Calculations on NbWSe4 [Pmma] with r2SCAN+rVV10 yield a cell volume per atom of 21.4 A^3/atom.

With vdW-DF-C09, we obtain for the (100) face of intermetallic Y4CoAg [C2/c, #15] (8.1 Å slab) (remark: doubtful: the cells may differ in a second way, such as a distortion that only some of them made, so their differences needn't come from the stated change) a work function Φ of 2.61 eV.

With HSE12s, we obtain for the (100) face of intermetallic RuIn3 [P4_2/mnm, #136] (17.5 Å slab) (remark: doubtful) a work function Φ of 3.87 eV.

Calculations on a neutral Sc vacancy (V(Sc)) in intermetallic Y2ScCu3 [P4/mmm, #123] (24-atom host supercell, chemical potentials taken from the elemental phases) with DFT (LDA) (remark: doubtful: it includes the strain energy of another functional's geometry) yield a formation enthalpy of 2.79 eV.

Calculations on Mg3La2YZn6In3 [F222, #22] with SOGGA (remark: doubtful: it includes the strain energy of another functional's geometry) yield an E_mix (ref. MgLaZn2In and MgYZn2In, both F222) of 2.067 meV atom⁻¹.

With DFT-PBEsol, we obtain for P incorporated on the O sublattice (P(O)) in a sheet of HPbOI (with 25% phosphorus) (remark: doubtful) a work function Φ of 4.58 eV.

Calculations on ordered InTa0.25Nb0.75O4 [C2, #5] with DFT-r2SCAN yield an electron effective mass of 3.56 mₑ.

Calculations on the (010) face of Cs2TeO2F4 [C2/m, #12] (9.4 Å slab) with HSE12s yield a calculated band gap of 5.46 eV.

Calculations on neutral antisite Al on the As sublattice (Al(As)) (next to 1 Al and 3 Ga) in Ga2Al2N3As [P1, #1] (32-atom host supercell, chemical potentials taken from the elemental phases) with PBEsol+D3(BJ) (remark: doubtful: it includes the strain energy of another functional's geometry) yield a formation enthalpy of 2.38 eV.

With LDA+SOC, we obtain for the (110) face of intermetallic ZrAu [P4/mmm, #123] (10.7 Å slab) a work function Φ of 4.10 eV.

With DFT-r2SCAN, we obtain for MnNi2Al4 [R-3m] a lattice parameter along the a axis of 4.091 Å and a unit cell dimension c of 19.58 Å.

With DFT (LDA), we obtain for the (11-20) face of uranium copper germanide (UCuGe) [P-6m2, #187] (6.1 Å slab) an electronic DOS in a window of about ±0.2 eV centered on the Fermi energy of 2.840 states/eV per atom, an electron spin polarization in an energy window around EF of 74.38 % and a maximum spin magnetic moment on a single atom of 2.108 μB.

Calculations on a neutral Te vacancy in ScTeI [P3m1] (27-atom cell) with HLE17 yield a total spin moment per cell of 2 μB and a maximum spin magnetic moment on a single atom of 0.453 μB.

With M05, we obtain for bismuth tantalum oxide (Bi4Ta2O11) [P-1, #2] a calculated largest spacing between adjacent energy levels near the Fermi level of 5.048 eV and a calculated HOMO-LUMO energy gap ΔEHL of 5.048 eV.

Calculations on the (110) face of intermetallic PtCu2Al [F-43m, #216] (8.4 Å slab) with r2SCAN+SOC (remark: doubtful: it includes the strain energy of another functional's geometry) yield an E_surf of 1.54 J/m2.

With MACE-MPA-0 (machine-learned potential), we obtain for intermetallic La8Zn [I4/mmm, #139] a formation energy from the elements of -0.01 eV/atom.

Calculations on K2SrZn2Se2S2 [Cm, #8] with DFT-HSE06 yield a calculated band gap of 2.75 eV.

With r2SCAN+SOC, we obtain for a neutral Rh-on-Ga antisite (12-fold site) in Rh2Ga5 [P-1] (28-atom cell, Ga-rich) (remark: doubtful: it includes the strain energy of another functional's geometry) a formation enthalpy of 2.05 eV.

Calculations on the (010) face of potassium copper niobium selenide (K2CuNbSe4) [Fddd, #70] (16.7 Å slab) with r2SCAN+rVV10 yield an IP of 4.79 eV.

Calculations on Sr2TeBr2 [P-3m1, #164] with HSE06+D3(BJ) yield a calculated largest spacing between adjacent energy levels near the Fermi level of 3.747 eV and a calculated HOMO-LUMO energy gap ΔEHL of 3.747 eV.

With DFT (LDA), we obtain for the (111) face of delta-TiH2 [Fm-3m, #225] (12.6 Å slab) (remark: doubtful: it includes the strain energy of another functional's geometry) an E_surf of 1.77 J/m2.

With PET-MAD-S 1.6 (machine-learned potential), we obtain for a neutral Ga vacancy (next to 1 As and 3 P) in Ga5NP2As2 [Imm2] (30-atom cell, from the pure elements) a formation enthalpy of 3.08 eV.

Calculations on calcium magnesium oxide (CaMg3O8) [R-3, #148] with DFT (LDA) (remark: doubtful: it includes the strain energy of another functional's geometry) yield a formation energy from the elements of -2.08 eV/atom.

With DFT-PBEsol, we obtain for C incorporated on the Ni sublattice (C(Ni)) in nickel aluminum oxide (NiAl2O4) [I4_1/amd, #141] (site fraction 1/4) an energy of substitution of 3.90 eV.